Simulation summary

At the DFT-LDA level, CdHgAsI [R3m] shows a computed electronic band gap of 0.00 eV. At the TPSS level, Mg2Sn2SiO8 [C2/m] (remark: doubtful: it includes the strain energy of another functional's geometry) shows an enthalpy of formation of -2.15 eV/atom.